First-principles data

InGaZnO₄ (amorphous, low density, 5.24 g/cm³), Ga atom (bonded to 4 O; 3.35 Å from the defect) at an O vacancy holding two H (charge 0; as two H on metals; the missing O was bonded to 2 In and 2 Zn; nearest metals Zn at 2.1 Å, In at 2.2 Å, Zn at 2.6 Å, In at 3.2 Å and Ga at 3.4 Å) by r2SCAN (remark: not checked against measurements; a learned potential made the glass; includes a lasting rearrangement of the glass; with the core hole its sign may differ) => initial-state Ga 1s binding energy relative to the average for gallium in the defect-free film 0.26 eV, initial-state gallium 1s core-electron binding energy minus that of the same atom without the defect 0.25 eV